Calculations on L12 CrPt₃ with r2SCAN+DMFT at 600 K with a fixed double counting yield a proportion of states on the magnetic ions at the poorer edge of the DMFT band gap, defined as 0 if the gap is absent or set by a broad band of 0.00 %.

With r2SCAN meta-GGA, we obtain for Ti₅CuBi₃ (space group P6₃/mcm) a density ρ of 9.18 g/cm3, an energy above the convex hull of competing phases of 16 meV atom⁻¹, an atomisation energy per atom of 4.01 eV per atom and an electronic DOS g(EF) of 0.55 per eV per atom.

Calculations on Zn3BeSe4 (space group P-43m) with HSE06 hybrid DFT yield a calculated VBM–CBM gap of 3.0 eV.

Calculations on CaAl2O4 (space group P21/m) with r2SCAN, of the electrons alone, at long wavelengths yield a refraction index of 1.756 and an optical birefringence of 0.020. In experiments on CaAl2O4 (P21/c), the refractive index is 1.643 (at 589 nm) and the size of the birefringence is 0.02 (single crystal, at 589 nm).

Calculations on the Fe₂MnGa (100) surface (space group Immm) with r2SCAN meta-GGA yield a workfunction of 3.8 eV.

With r2SCAN meta-GGA, we obtain for Sr(OH)2 (space group Pnma) a calculated VBM–CBM gap of 4.8 eV.

Calculations on Y₂Al (space group Pnma) (treated as non-magnetic) with r2SCAN meta-GGA yield a density ρ of 4.24 g/cm3, an atomisation energy per atom of 4.28 eV per atom and an electronic DOS g(EF) of 0.784 per eV per atom. In experiments on Y2Al (Pnma), the density is 4.344 g/cm³ (X-ray density).

Calculations on MnGaAl (space group Amm2) with PBEsol+DMFT at 600 K with a fixed double counting yield a proportion of states on the magnetic ions at the poorer edge of the DMFT band gap, defined as 0 if the gap is absent or set by a broad band of 0.00 % and a mean persistent Mn moment (DMFT) of 1.44 μB.

Calculations on MgMo₂O₄ (space group Fd-3m) (u: 4.4, double counting: following, bands: r2scan, kelvin: 600) with r2SCAN+DMFT at 600 K with U = 4.4 eV, paramagnetic yield a largest dynamically screened local magnetic moment along a single axis in the paramagnetic phase (DMFT) of 2.57 μB and a largest DMFT instantaneous on-site magnetic moment (z component) of 2.78 μB.

Calculations on CeFe₃B₂ (space group Cmmm) with r2SCAN meta-GGA yield a cell volume per atom of 12 Å³ per atom.

Calculations on Zn₂SeS (space group P-4m2) (ion: Zn, by: vacancy, directions: 1) with a search for hops corrected in HSE06 (with a learned potential, which alone relaxed some or all structures) yield an activation energy for zinc migration by the vacancy mechanism along the most favourable path, calculated with HSE06 of 0.95 eV.

With r2SCAN meta-GGA, we obtain for the Hg₂Cd₃SeS₄ (100) surface (space group I-4m2) an E_surf of 0.4 J/m^2.

Calculations on Mn₅SiC (space group Cmcm) with r2SCAN+DMFT at 600 K with a fixed double counting yield a proportion of states on the magnetic ions at the poorer edge of the DMFT band gap, defined as 0 if the gap is absent or set by a broad band of 0.00 % and a mean persistent Mn moment (DMFT) of 1.49 μB.

With r2SCAN meta-GGA, we obtain for TiNiSi-type MnCoSi a formation energy of -0.5 eV per atom.

Calculations on Li₄Ti₇O₁₆ (space group Pnnm) with r2SCAN+U yield a modulus of rigidity of 58 GPa and an elastic modulus of 144 GPa.

With r2SCAN+rVV10, we obtain for the Rb₂CaCl₄ (110) surface (space group I4/mmm) an E_surf of 0.3 J/m^2.

With r2SCAN+Gutzwiller, we obtain for MgPd₈Sn₂ (space group Immm) a Gutzwiller mass enhancement m*/m of 1.01, a Sommerfeld constant per mole of formula units from the Gutzwiller method of 6.5 mJ/(mol K²) and a Gutzwiller rms local moment √⟨m_z²⟩ at the most magnetic site of 0.56 μB.

Calculations on CsLi₂Sb (space group Fm-3m) with r2SCAN+rVV10 yield a cell volume per atom of 28 Å³ per atom.

With r2SCAN+rVV10, we obtain for RbInBr2 (space group R-3m) a bulk elastic modulus of 19 GPa.

With HSE06 hybrid DFT, we obtain for Fe₁₁O₁₂ (space group P-1) a cell volume per atom of 10 Å³ per atom.

Calculations on L21 ScPd₂In with r2SCAN+rVV10 yield a modulus of rigidity of 46 GPa and an elastic modulus of 124 GPa.

With r2SCAN meta-GGA, we obtain for the GaAl₂As₃ (33-1) surface (space group Cc) an E_surf of 0.8 J/m^2.

Calculations on Bi₃SbS₆ (space group P2₁/m) with HSE06 hybrid DFT yield a calculated minimum direct energy gap of 1.65 eV, a density ρ of 5.77 g/cm3 and an energy above the convex hull of competing phases of 25 meV atom⁻¹.

Calculations on Heusler Ni2ZrIn (space group Fm-3m) with DFT (PBEsol) yield a cell volume per atom of 15 Å³ per atom.

With r2SCAN+rVV10, we obtain for CuVAs₂S₆ (space group P1) a max. atomic moment of 1.66 μB, a magnetization of 0.00 T and a lowest energy among non-FM spin configurations, referenced to FM of -6 meV per magnetic atom.

With r2SCAN+rVV10, we obtain for BaBi₂W₂Mo₂O₁₆ (space group C2/c) (treated as non-magnetic) a bulk elastic modulus of 54 GPa.

Calculations on the (100) surface of Fe13Ge2 (space group P-1) with r2SCAN meta-GGA yield a workfunction of 4.3 eV.

Calculations on Cu2ZnSiSe4 (space group I-4) with r2SCAN+rVV10 yield a cell volume per atom of 21 Å³ per atom.

With r2SCAN meta-GGA, we obtain for NiCrTiS₄ (space group Cm) (remark: the magnetic order is undecided) a max. atomic moment of 2.68 μB, a magnetization of 0.00 T, an absolute spin polarisation at the Fermi level of 0.00 % and a lowest energy among non-FM spin configurations, referenced to FM of -13 meV per magnetic atom.

With r2SCAN meta-GGA, we obtain for the Ti₄ZnGa₅ (110) surface (space group P4/m) an E_surf of 1.8 J/m^2.

Calculations on TiTa₂C₃ (space group Immm) with r2SCAN+DMFT at 600 K with a fixed double counting, paramagnetic yield a DMFT spectral gap in the paramagnetic state of 0.0 eV, a mass renormalisation factor within DMFT of 1.04, a γ per formula unit (DMFT) of 4.1 mJ/(mol K²), a largest DMFT instantaneous on-site magnetic moment (z component) of 1.48 μB and a largest dynamically screened local magnetic moment along a single axis in the paramagnetic phase (DMFT) of 0.05 μB.

With G₀W₀@r2SCAN, before the exciton, we obtain for InTeS (space group P2₁/c) a calculated G0W0 band gap without excitonic effects of 0.70 eV.